rVV10 run on Cd4Br3Cl5 (space group Pm) (remark: doubtful) finished: hole mass (harmonic mean over directions) = 1.295 m_e
PBEsol+D3(BJ) run on In2GaAlO6 (space group P-6m2) finished: formation energy = -2.11 eV/atom
PBEsol run on orthorhombic PtSnSe₄ (space group #74) finished: formation energy = -0.38 eV/atom
GFN1-xTB (tight binding) run on trigonal Sn₃Ge₈Pb (space group #156) (remark: without LO-TO splitting) finished: highest zone-center phonon frequency = 236 cm-1
HSEsol run on tetragonal In₃Zr (space group #139), biaxial ε∥ = +1.2%, (001) plane finished: lowest optical phonon at the zone centre (negative if imaginary) = 80.31 cm⁻¹
HISS run on monoclinic TiMoCN (space group #10) finished: calculated band gap = 0.00 eV
PBEsol run on monoclinic indium(I) selenide (space group #12), lattice parameters set to In₂Te values finished: mean distance to the nearest neighbour = 2.858 Å, mean distance from the Se site to its 5 nearest neighbours = 2.936 Å
HSE06+D3(BJ) run on trigonal Mg₂SeI₂ (space group #164), lattice parameters set to Mg₂SeBr₂ values finished: calculated band gap = 3.14 eV